Ag2 Sc1 Se4 Y1 in P2/m was studied in r2SCAN, where its formation energy equals -1.31 eV/atom.
Cl6 Cr1 Cs1 Y1 in C2 was studied in r2SCAN+U+rVV10, where its effective mass of holes at an angle of 16° to [10−1] equals 39 m0.
Within r2SCAN, Ga1 Ni1 Rh1 V1 in I-4m2 is found to have a minimum Ni–Ga interatomic distance of 2.59 angstrom, a minimum V–Ni interatomic distance of 2.59 angstrom and a minimum V–Rh interatomic distance of 2.59 angstrom.
TiMoAs4 in Cm was studied in r2SCAN, where its total solar absorptance of an opaque surface equals 49 %, its visible light transmittance of a 10 nm film equals 18 %, its width of the hyperbolic region equals 0.00 eV and its average interband contribution to Im(ε) in the 800–2500 nm range equals 18.
Within r2SCAN, La1 Pd1 Pt1 Sb2 in P4/nmm is found to have an occupation n_5d per Pt atom of 9.0, an occupied Pt 5d band center relative to the Fermi level of -4.10 eV, an occupation n_5s per Sb atom of 1.6, an occupied Sb 5s band center relative to the Fermi level of -10.01 eV, an occupation n_5p per Sb atom of 3.4 and an occupied Sb 5p band center relative to the Fermi level of -3.86 eV.
Ag1 In3 La2 Pd2 Y1 in Amm2 was studied in r2SCAN, where its colour parameter L* equals 79, its redness (a*) equals -3, its CIELAB b* equals 6 and its metric chroma C*_ab equals 6.
Within r2SCAN, ordered ScMg0.5Zn0.5Rh2 in R-3m is found to have a zz component of the Sc electric-field-gradient tensor in its principal axis system of 0.02 ×10²¹ V/m², a zz component of the Mg electric-field-gradient tensor in its principal axis system of 0.11 ×10²¹ V/m², a Mg quadrupolar asymmetry parameter η_Q of 0.00, a size of the Mg NMR quadrupolar coupling C_Q of 0.537 MHz, a highest nuclear quadrupole resonance frequency of magnesium of 0.161 MHz and a zz component of the Zn electric-field-gradient tensor in its principal axis system of -0.36 ×10²¹ V/m².
Ti1 V6 W1 in Amm2 was studied in r2SCAN, where its magnetic moment per atom equals 0.00 μB/atom.
Within r2SCAN, Co2 Nb3 Si1 in Fd-3m is found to have a plasma energy ħω_p of 1.74 eV, a square root of the mean-square Fermi velocity of 1.51 ×10⁵ m/s, a product of resistivity and mean free path of 27.1 ×10⁻¹⁶ Ω m² and a degree of transport spin polarisation of 24 %.
Within r2SCAN+rVV10 shifted to the HSE06 gap, KCu2InCl6 in R-3 is found to have a direct absorption onset at α = 1 μm⁻¹ of 3.03 eV, a calculated excess of the optical onset over the energy gap of 0.10 eV, a direct absorption onset at α = 10 μm⁻¹ of 3.49 eV, an optical absorption coefficient for vertical transitions at a wavelength of 589 nm of 0.00 per μm and a limiting efficiency of a 0.5-micrometre-thick solar cell based on the direct absorption spectrum of 4.2 %.
Within r2SCAN+rVV10, C10H6CdN10O6 in C2/c is found to have a slope of E_g versus pressure of -30.5 meV/GPa, a calculated change in band gap per unit volumetric strain of 0.57 eV, a calculated direct-gap volume deformation potential a_V of 0.57 eV and a hydrostatic bulk modulus of 18.7 GPa.
Ba2 Ge4 Pt1 Zn3 in P-4m2 was studied in r2SCAN, where its ratio of absorption cross-section to particle volume for a small sphere suspended in water at wavelengths of 400 to 700 nm equals 17 μm²/μm³ and its ratio of absorption cross-section to particle volume for a small sphere suspended in water at wavelengths of 700 to 1350 nm equals 7.1 μm²/μm³.